DFT results

* Cu₂O(100) slab with 5.6 bridge-bonded OH per nm² (native Cu oxide model), reaction O-H* + AlMe3 → O-AlMe2* + CH4 (AlMe3 = trimethylaluminium), 1.43 nm² cell, gas at 10 Pa: transition-state theory on rev-vdW-DF2//r2SCAN+rVV10 (remark: this method missed its lab check on sticking probabilities) Ea(from adsorbed state, 250 °C) in the Arrhenius rate law 0.37 eV, decadic logarithm of the rate coefficient in s⁻¹ for reaction out of the adsorbed state at 250 °C 9.2, log10(k_rev/s⁻¹) at 250 °C -1.7, log10 of the reaction probability per impingement at T = 250 °C 0.0
* bare (0001) face of ruthenium, reaction [C5H6O2]H* + Hf(NEtMe)4 → [C5H6O2]Hf(NEtMe)3* + HNEtMe (Hf(NEtMe)4 = tetrakis(ethylmethylamido)hafnium) at a full inhibitor layer of acetylacetone (enol) (bound by Hacac → C5H7O2* + ½ H2; 2.5 per nm²), less one molecule per cell,, 1.57 nm² cell: r2SCAN+rVV10 (remark: not checked against measurements) saddle-point energy relative to the isolated reactants -1.05 eV, activation barrier relative to the adsorbed state 0.34 eV, adsorbed-product state energy with respect to the isolated reactants -1.89 eV, net reaction energy with reactants and products at infinite separation -1.81 eV
* surface reaction cyclo[CH₂CH₂CH₂CH₂CHCH](ads) → cyclo[CH₂CH₂CH₂CHCHCH](ads) + H(ads) on Ir(111): optB88-vdW//rev-vdW-DF2 (remark: the same calculation in rev-vdW-DF2 missed its lab check) activation barrier relative to the adsorbed reactant 0.39 eV, transition-state level on the energy profile, with the gas-phase reactant as zero -0.89 eV
* rock-salt lutetium monosulfide, (110) top surface, current along [1-10], single crystal with fully diffuse surfaces: r2SCAN + a Boltzmann size-effect model (remark: not checked against measurements; its bulk resistivity comes from a calculation that missed its lab check; the phonons aren't converged) thin-film resistivity at 295 K and 5 nm thickness 38.8 μΩ-cm, thin-film resistivity at 295 K and 10 nm thickness 31.9 μΩ-cm, thin-film resistivity at 295 K and 20 nm thickness 28.8 μΩ-cm
* polar orthorhombic (Pca21) Hf0.5Zr0.5O2 with Sc on 6.25% of the cation sites, compensating vacancies on 1.56% of the O sites and uncompensated vacancies on 3.12% of the O sites, stress-free, one quasi-random Hf15Zr15Sc2O61 cell, single domain, axis 1 the long one and 3 along the polarization as counted from fluorite: DFT (LDA) (remark: not checked against measurements) stiffness coefficient C44 82 GPa, stiffness coefficient C55 88 GPa, stiffness coefficient C66 120 GPa
* perovskite-phase CaTiO₃ with La occupying 6 of the Ca sites and Al occupying 6 of the Ti sites in 8 formula units, one quasi-random cell, stress-free, space group Amm2, pseudocubic axes a ≤ b ≤ c, single domain at 0 K and fixed strain: DFT (LDA) (remark: not checked against measurements; r2SCAN+rVV10 overestimates undoped CaTiO3's permittivity) large-signal permittivity along a over ±1 MV/cm 37.2, ΔPa at E = 1 MV/cm 3.20 μC cm⁻², energy storage density at 1 MV/cm along the a axis 1.61 J/cm³
* Pca2₁ HfO₂ with Lu on 6.25% and Nb on 6.25% of the cation sites, stress-free, one quasi-random Hf28Lu2Nb2O64 cell, uniform polarization reversal through the tetragonal structure: DFT (r2SCAN) (remark: the same calculation in r2SCAN+rVV10 missed its lab check; real films switch at far lower fields) Ec (intrinsic, max. path slope, forward) 17.8 MV/cm, Ec (intrinsic, max. path slope, backward) 16.6 MV/cm
* the product complex of the gas-phase ligand exchange GaF3 + Zn(C2H5)2 → Ga(C2H5)F2 + Zn(C2H5)F, singlet: ωB97X-D3(BJ) Zn–F distance (bond formed in the reaction) 1.98 Å, Mayer bond order of the Zn–F bond formed in the reaction 0.38
* gas-phase reaction InH2(NEtMe) → InH2 + NEtMe: a collision-limit estimate on CCSD(T)//PBE0-D3(BJ) (remark: not checked against measurements) upper bound on log10(k∞/s⁻¹) at 200 °C -11.2, upper bound on log10(k∞/s⁻¹) at 300 °C -6.0, upper bound on log10(k∞/s⁻¹) at 400 °C -2.4
* amorphous In-Ga-Zn-O (In:Ga:Zn = 4:2:3), 11 O atoms (those within 4 Å of the defect) at interstitial H (charge -1; as H on metal; nearest metals In at 1.7 Å, In at 2.4 Å, In at 3.1 Å, Zn at 3.3 Å and Zn at 3.6 Å): DFT (r2SCAN) (remark: not checked against measurements; a learned potential made the glass; usually not the lowest form at this charge; without the cell's charged background, about 0.2 eV higher per unit of positive charge) mean O 1s binding energy shift in the initial-state approximation, relative to the same atoms without the defect -0.17 eV
* quartz (silica) (P3₂21), Cu interstitial defect, in its lowest form at each charge: hybrid DFT (HSE06) (remark: the supercell may bias an open shell's anisotropy; not checked against measurements) change in formation energy per unit tensile biaxial strain in the (001) plane for charge state +2 with the Fermi level at the valence band maximum -19 meV/%, dE_f/dε for uniaxial stress ∥ [100] (ε > 0 in tension, q = +2, EF = E_VBM, min. over orientations) -27 meV/%, max ∂E_form/∂ε for [100] uniaxial stress, tension positive, maximum taken over orientations, charge state q = +2, εF = VBM 18 meV/%
* gas-phase ion-pair formation e⁻ + AlMe3(C2H4) → AlMe2(C2H4)⁺ + CH3⁻ + e⁻: ωB97M-V//ωB97X-D3(BJ) (remark: not checked against measurements) thermochemical onset at 0 K 8.86 eV
* gas-phase abstraction Ni(EtCp)2 + H → Ni(cyclo[C(CHCH3)CHCHCHCH])(EtCp) + H2: r2SCAN-D4//ωB97X-D3(BJ) (remark: the same calculation in ωB97M-V missed its lab check on activation energies) doublet TS enthalpy relative to isolated reactants (T = 298 K) -3.4 kJ mol⁻¹
* atomic Br adlayer on Si-terminated hexagonal MoSi₂(10-11), 1.07 nm² cell: RPBE//rev-vdW-DF2 (remark: not checked against measurements; the surface itself rearranges) average formation energy per adsorbate at a coverage of 1.9 nm⁻², relative to gas-phase Br₂ -1.33 eV, average formation energy per adsorbate at a coverage of 5.6 nm⁻², relative to gas-phase Br₂ -1.20 eV, average formation energy per adsorbate at a coverage of 6.6 nm⁻², relative to gas-phase Br₂ -1.17 eV, average formation energy per adsorbate at a coverage of 7.5 nm⁻², relative to gas-phase Br₂ -1.10 eV, average formation energy per adsorbate at a coverage of 8.4 nm⁻², relative to gas-phase Br₂ -1.04 eV
* Ge–Si bond cleavage in Ge(GeH₃)(SiH₃)(OH)-SiH₃ (a cluster model of SiGe) by HF₂⁻ in aqueous solution, 3 further explicit waters, etchant at 1 mol/L, direct path with no adduct: ωB97M-V/SMD//B3LYP-D4 (remark: this method missed its lab check) ΔE_elec of the reactant complex vs. separated reactants -36.3 kJ mol⁻¹, electronic energy of the intermediate (bond cleaved, new group on the center) relative to the separated reactants 79.5 kJ mol⁻¹, electronic energy of the transition state involving 3 hydrogen transfers (TS2) referenced to the infinitely separated reactants 98.6 kJ mol⁻¹, Eel(product complex) − Eel(separated reactants) -66.1 kJ mol⁻¹
* bond-breaking step that turns adsorbed AlHCl₂ into adsorbed AlHCl plus chlorine adatom on Al/Sc-terminated Al₃Sc(111): RPBE//rev-vdW-DF2 (remark: this method puts whole depositions too far uphill) reaction energy for separately adsorbed reactants and products -0.22 eV